First-principles data

Ta7Fe6 (space group R-3m, #166) | DFT (r2SCAN) | sizes of spin moments (with spin-orbit coupling, Fe): 2.29 μB
TlPdScCl6 (space group P312, #149) | r2SCAN+rVV10 | sizes of spin moments (with spin-orbit coupling, Pd): 1.23 μB
K2U2TiTe6 (space group C2/m) | r2SCAN+rVV10 | sizes of spin moments (with spin-orbit coupling, U): 2.29 μB | sizes of spin moments (with spin-orbit coupling, Ti): 1.01 μB | net spin moment (with spin-orbit coupling): 5.81 μB per formula unit
Li2CuHgF8 (space group C2/m, #12) | DFT (r2SCAN) | sizes of spin moments (with spin-orbit coupling, Hg): 0.30 μB
RbNpVO6 (space group C2, #5) | DFT (r2SCAN) | sizes of spin moments (with spin-orbit coupling, Np): 0.75 μB | net spin moment (with spin-orbit coupling): 0.93 μB per formula unit
Cs3Mn2I8 (space group R-3m, #166) | r2SCAN+U+rVV10 | sizes of spin moments (with spin-orbit coupling, Mn): 4.39 μB | net spin moment (with spin-orbit coupling): 9.03 μB per formula unit
CoAu2F8 (space group P2_1/c, #14) | r2SCAN+U | sizes of spin moments (with spin-orbit coupling, Co): 2.63 μB
Ba2Cu2SbO6 (space group C2/m, #12) | DFT (r2SCAN) | sizes of spin moments (with spin-orbit coupling, Cu): 0.33 μB | net spin moment (with spin-orbit coupling): 1.00 μB per formula unit
PbBi2NiO6 (space group R3, #146) | r2SCAN+U | sizes of spin moments (with spin-orbit coupling, Ni): 1.69 μB
Ta5W4Fe (space group P4/mmm, #123) | DFT (r2SCAN) | sizes of spin moments (with spin-orbit coupling, Fe): 1.75 μB
TlEu2Br6 (space group P-31m, #162) | r2SCAN+rVV10 | sizes of spin moments (with spin-orbit coupling, Eu): 6.47 μB | net spin moment (with spin-orbit coupling): 12.95 μB per formula unit
ZrVSn (space group P4/nmm, #129) | DFT (r2SCAN) | sizes of spin moments (with spin-orbit coupling, V): 1.71 μB
FeCo2Sn3 (space group Pmma, #51) | DFT (r2SCAN) | sizes of spin moments (with spin-orbit coupling, Fe): 2.66 μB
Li2UCl6 (space group P-31m, #162) | r2SCAN+U | sizes of spin moments (with spin-orbit coupling, U): 1.78 μB | net spin moment (with spin-orbit coupling): 1.90 μB per formula unit
Rb3PuO4(OH)2·H2O (space group P2_1/c, #14) | DFT (r2SCAN) | sizes of spin moments (with spin-orbit coupling, Pu): 0.91 μB | net spin moment (with spin-orbit coupling): 0.96 μB per formula unit
Pb2PuO5 (space group C2/m) | r2SCAN+U | sizes of spin moments (with spin-orbit coupling, Pu): 1.70 μB
Y5FeAu2 (space group Pbam) | DFT (r2SCAN) | sizes of spin moments (with spin-orbit coupling, Fe): 1.28 μB
ZrMnPt2 (space group I4/mmm, #139) | DFT (r2SCAN) | sizes of spin moments (with spin-orbit coupling, Mn): 4.09 μB
RbCaPuBr6 (space group P-31c, #163) | r2SCAN+rVV10 | sizes of spin moments (with spin-orbit coupling, Pu): 4.64 μB | net spin moment (with spin-orbit coupling): 4.86 μB per formula unit
Ti2AuAl (space group P4/mmm, #123) | DFT (r2SCAN) | sizes of spin moments (with spin-orbit coupling, Ti): 0.77 μB
Mn3Sn(PO4)6 (space group P1, #1) | r2SCAN+U | sizes of spin moments (with spin-orbit coupling, Mn): 2.53 μB
HgFePuO6 (space group P-31c, #163) | r2SCAN+U | sizes of spin moments (with spin-orbit coupling, Fe): 3.93 μB | sizes of spin moments (with spin-orbit coupling, Pu): 1.16 μB | net spin moment (with spin-orbit coupling): 5.94 μB per formula unit
FeSbO2 (space group R-3m, #166) | r2SCAN+U | sizes of spin moments (with spin-orbit coupling, Fe): 3.88 μB | sizes of spin moments (with spin-orbit coupling, O): 0.20 μB
Ag4Mn3Te8 (space group R-3m, #166) | r2SCAN+rVV10 | sizes of spin moments (with spin-orbit coupling, Mn): 3.96 μB | net spin moment (with spin-orbit coupling): 10.80 μB per formula unit